| compound | space group | system | theory | remark | result |
|---|---|---|---|---|---|
| HgZn6Te7 | R3m | - | Stillinger-Weber (force field) | - | volume per atom 29 Å³ per atom |
| titanium manganese antimonide (TiMnSb) | P4/nmm | [001]–[100] shear strain: +2.25% | r²SCAN | - | mean density of states in a window of roughly ±0.2 eV centred on E$_F$ 0.454 states/eV per atom; energy relative to the unstrained structure 0.804 meV/atom; shear stress 0.671 GPa |
| Mg-Cd-Al compound Mg$_6$CdAl | P4/mmm | - | LDA | doubtful: it includes the strain energy of another functional's geometry | formation enthalpy 0.0 eV per atom |
| Al6MoO12 | R-3 | - | PBEsol | - | calculated E$_{gap}$ 2.5 eV |
| Mn-Pb compound Mn$_7$Pb | Fm$\bar{3}$m | fixed Mn$_7$Ge cell | r²SCAN | doubtful | magnetic moment per atom 3.2 μB per atom |
| Pt$_4$TiS$_4$Se$_6$ | P3m1 | - | SCAN | - | mean density of states in a window of roughly ±0.4 eV centred on E$_F$ 0.183 states/eV per atom |
| Ni-In compound Ni$_5$In$_3$ | Cmmm | (010) plane strained biaxially by -0.8% | SevenNet-l3i5 (machine-learned potential) | - | volume per atom 14 Å³ per atom |
| Co-Cu compound Co$_5$Cu$_3$ | Pmm2 | - | PBEsol+DMFT | - | maximum dynamically screened moment of a d shell in the paramagnetic state 1.012 μ_B; largest equal-time local magnetic moment of any d shell 1.635 μ_B; quasiparticle mass renormalization 2.519 |
| rhenium molybdenum telluride (ReMo$_2$Te$_6$) | C2/m | - | r2SCAN+rVV10 | - | average distance from the Re site to its 10 nearest neighbors 2.927 Å |
| CsCl-type RuTi | - | uniaxial strain ∥ [111]: -0.75% | PBEsol | - | mean density of states in a window of roughly ±0.2 eV centred on E$_F$ 0.253 states/eV per atom; Fermi-surface average of v$_F$ 7.366 10⁵ m/s; energy relative to the unstrained structure 0.723 meV/atom; stress along the uniaxial loading direction (positive for tension) -1.858 GPa |
| Al-Sn compound Al$_6$Sn$_5$ | R$\bar{3}$c | - | HSE06 | doubtful: it includes the strain energy of another functional's geometry | formation enthalpy 0.1 eV per atom |
| gallium arsenide (GaAs$_5$) | Cc | pressure: 4 GPa | rev-vdW-DF2 | - | mean density of states in a window of roughly ±0.4 eV centred on E$_F$ 0.333 states/eV per atom |
| YNbN2 | P3m1 | P3m1 order with 12% unlike pairs | MACE-MPA-0 (machine-learned potential) | - | volume per atom 13 Å³ per atom |
| iron iridium gallium germanide (Fe$_4$Ir$_2$GaGe) | P$\bar{4}$m2 | - | optB86b-vdW | doubtful: it includes the strain energy of another functional's geometry | formation enthalpy -0.2 eV per atom |
| Ta-Pt-Ni compound TaPt$_2$Ni | I4/mmm | - | MACE-MPA-0 (machine-learned potential) | - | volume per atom 15 Å³ per atom |
| strontium yttrium iron oxide (Sr$_2$YFe$_3$O$_9$) | P$\bar{3}$m1 | - | CHGNet 0.3.0 (machine-learned potential) | - | minimum optical phonon frequency ω$_{min}$ at the Γ point (imaginary modes negative) -242.9 cm^-1 |
| WCl6 | R-3 | - | vdW-DF-C09 | - | calculated E$_{gap}$ 1.4 eV |
| WC-type NbN | P-6m2 | +3% shear strain between [0001] and [11-20] | r²SCAN | - | mean nearest-neighbour distance 2.203 Å; min. N–1NN distance 2.203 Å; longest N bond length in the first coordination shell 2.260 Å |
| cesium silver rhodium chloride (Cs$_2$AgRhCl$_6$) | Fm$\bar{3}$m | - | LDA | doubtful: it includes the strain energy of another functional's geometry | formation enthalpy -1.5 eV per atom |
| CoCu7 | P2/m | - | BEEF-vdW | doubtful: it includes the strain energy of another functional's geometry | formation enthalpy 0.1 eV per atom |
| Mn-Pt-Cu compound MnPtCu$_2$ | P4/mmm | pressure: 2.5 GPa | r²SCAN | - | volume per atom 13 Å³ per atom |
| strontium tin telluride (Sr$_3$SnTe$_4$) | Pmm2 | - | r²SCAN | - | formation enthalpy -1.6 eV per atom |
| manganese palladium antimonide (MnPdSb$_4$) | P2/m | moments alternating up-down-up-down | PBEsol | - | magnetic moment per atom 0.0 μB per atom |
| C2Cl6Se | P21/m | at 3 GPa | B3LYP | - | calculated minimum vertical band gap 2.785 eV |